Simulation summary

Cu substituting for Zn (site 2 of 2) in MgZn7O8 (I-4m2) (1 in 14) was studied in DFT-PBEsol, where its net spin magnetization integrated over the cell equals 0.999 μB and its largest atomic spin magnetic moment equals 0.548 μB. Zn$_{14}$FeS$_6$Se$_9$ (#1) was studied in r²SCAN+rVV10, where its theoretical largest gap near E$_F$ equals 0.785 eV and its theoretical HOMO-LUMO gap equals 0.785 eV. Within HSE12, Cl substituting for C (site 2 of 2) in Ti5C4N (R-3m) (1 in 16) is found to have a density of states within about 0.4 eV of the Fermi energy of 0.183 states/eV per atom. AuCu3Sn2Bi2 (P3m1) was studied in DFT-HSE06, where its density of states within about 0.2 eV of the Fermi energy equals 0.358 states/eV per atom. TaW$_6$(100) (#139) (thickness t = 7.9 Å) was studied in HSE03, where its electron work function equals 4.14 eV. Within DFT-r2SCAN, GaAlBi$_2$(110) (#122) (thickness t = 4.5 Å) is found to have a surface energy per unit area of 0.37 J/m^2. Within DFT-r2SCAN, Sc-site W in ScHfSb (#129) (1 of 8 replaced) is found to have a substitution energy E$_{sub}$ of 3.32 eV. FrRb$_4$H$_5$(100) (#71) (thickness t = 6.4 Å) was studied in DFT-HSE06, where its ionization potential equals 3.54 eV. Within DFT-r2SCAN, La-site Zr in NP-LaPdSn (1 of 8 replaced) is found to have a cell length a of 7.642 Å, a b-axis length of 4.753 Å, a c of 7.947 Å, an avg. dopant–NN distance (16 neighbors) of 3.444 Å and a relative change in mean atomic volume of -2.098 %. Within r²SCAN+D3(BJ), a sheet of TiSTe (#10) (layer count 4) is found to have a density of states within about 0.2 eV of the Fermi energy of 0.264 states/eV per atom. Within DFT-r2SCAN, Zn substituting for Au in PdAuAgCu (P4mm) (1 in 8) is found to have a density of states within about 0.4 eV of the Fermi energy of 0.312 states/eV per atom. Within DFT-r2SCAN, Pd-site Mg in hexagonal palladium monotelluride (1 of 16 replaced) is found to have a density of states within about 0.4 eV of the Fermi energy of 0.500 states/eV per atom.